We ran r2SCAN on orthorhombic AgHgSI in Pmma ((001) plane strained biaxially by +2.4%) and found that its longest S–neighbour distance in the first coordination sphere is 2.567 angstrom and its strain perpendicular to the (001) plane is -3.440 %.